DFT results

Task: estimate the r²SCAN result for a freestanding 1.29 nm (100) film of cubic nickel monoaluminide in Pm-3m, No. 221 (9-atomic-layer slab, Al termination on both surfaces, 300 K, current ∥ [010]) (remark: not checked against measurements).
Answer: ballistic conductance per unit width for a Fermi level shift of -0.2 eV 16.8 G₀/nm, ballistic conductance per unit width for a Fermi level shift of -0.1 eV 15.7 G₀/nm, ballistic conductance per unit width for a Fermi level shift of +0.1 eV 16.4 G₀/nm and ballistic conductance per unit width for a Fermi level shift of +0.2 eV 17.2 G₀/nm

Task: estimate the RPBE on rescaled r²SCAN geometries result for a free-standing 1.24 nm thick (100) film of CoSi2 in Fm-3m (9 atomic layers, both faces Si-terminated, with 7.1 H atoms/nm² adsorbed in an ordered layer on the top face, 300 K, current along [011]) (remark: not checked against measurements).
Answer: G_ball/W 12.9 G₀/nm, specific ballistic conductance Gb/A 0.799 ×10¹⁵ S/m², per-area ballistic conductance ratio (G/A)/(G/A)_bulk 1.02, conductivity normalised by its bulk value at the same constant τ 0.827 and fraction of the adsorbate-free film's ballistic conductance along the same lattice direction 0.937

Q: What does r²SCAN give for a free-standing 3.08 nm thick (10-10) film of MoP in P-6m2 (22 atomic layers, unlike faces with the top one P-terminated, 300 K, current along [1-210]) (remark: not checked against measurements)?
A: The ballistic conductance per unit width for a Fermi level shift of -0.2 eV is 23.2 G₀/nm, the ballistic conductance per unit width for a Fermi level shift of -0.1 eV is 21.6 G₀/nm, the ballistic conductance per unit width for a Fermi level shift of +0.1 eV is 21.3 G₀/nm and the ballistic conductance per unit width for a Fermi level shift of +0.2 eV is 21.4 G₀/nm.

Task: estimate the RPBE on rescaled r²SCAN geometries result for a free-standing 1.17 nm thick (001) film of MoSi2 in I4/mmm (9 atomic layers, both faces Si-terminated and cut 1.29 Å above the next Mo layer, with 9.7 F atoms/nm² adsorbed in an ordered layer on the top face, 300 K, current along [110]) (remark: not checked against measurements).
Answer: ballistic conductance per unit width for a Fermi level shift of -0.2 eV 5.69 G₀/nm, ballistic conductance per unit width for a Fermi level shift of -0.1 eV 5.22 G₀/nm, ballistic conductance per unit width for a Fermi level shift of +0.1 eV 5.97 G₀/nm and ballistic conductance per unit width for a Fermi level shift of +0.2 eV 6.12 G₀/nm

Q: What does PBEsol on rescaled r²SCAN geometries give for a freestanding 0.68 nm (110) film of cubic iridium in Fm-3m, No. 225 (5-atomic-layer slab, ordered F adsorption on the top side at a coverage of 9.5 × 10¹⁴ atoms/cm², conduction along [001] at 300 K) (remark: not checked against measurements; functionals differ widely on its moments)?
A: The ballistic conductance per unit width for a Fermi level shift of -0.2 eV is 9.00 G₀/nm, the ballistic conductance per unit width for a Fermi level shift of -0.1 eV is 9.23 G₀/nm, the ballistic conductance per unit width for a Fermi level shift of +0.1 eV is 8.37 G₀/nm and the ballistic conductance per unit width for a Fermi level shift of +0.2 eV is 8.14 G₀/nm.

Task: estimate the r²SCAN result for a free-standing 1.17 nm thick (010) film of NiSi in Pnma (7 atomic layers, 300 K, current along [001]) (remark: not checked against measurements).
Answer: G_ball/W 6.73 G₀/nm, specific ballistic conductance Gb/A 0.446 ×10¹⁵ S/m², per-area ballistic conductance ratio (G/A)/(G/A)_bulk 0.888 and conductivity normalised by its bulk value at the same constant τ 0.582

Q: What does r²SCAN give for a freestanding 0.64 nm (0001) film of hexagonal ruthenium in P6_3/mmc, No. 194 (3-atomic-layer slab, ordered N adsorption on the top side at a coverage of 7.9 × 10¹⁴ atoms/cm², conduction along [11-20] at 300 K) (remark: not checked against measurements)?
A: The G_ball/W is 11.2 G₀/nm, the specific ballistic conductance Gb/A is 1.36 ×10¹⁵ S/m², the per-area ballistic conductance ratio (G/A)/(G/A)_bulk is 0.930, the conductivity normalised by its bulk value at the same constant τ is 0.531 and the fraction of the adsorbate-free film's ballistic conductance along the same lattice direction is 0.830.

Q: What does RPBE on rescaled r²SCAN geometries give for a freestanding 1.21 nm (110) film of cubic rhodium in Fm-3m, No. 225 (9-atomic-layer slab, ordered Cl adsorption on the top side at a coverage of 9.8 × 10¹⁴ atoms/cm², conduction along [1-10] at 300 K) (remark: not checked against measurements; functionals differ widely on its moments; the adsorbed atoms are so close that they probably repel and overlap)?
A: The ballistic conductance per unit width for a Fermi level shift of -0.2 eV is 23.5 G₀/nm, the ballistic conductance per unit width for a Fermi level shift of -0.1 eV is 22.9 G₀/nm, the ballistic conductance per unit width for a Fermi level shift of +0.1 eV is 25.5 G₀/nm and the ballistic conductance per unit width for a Fermi level shift of +0.2 eV is 25.7 G₀/nm.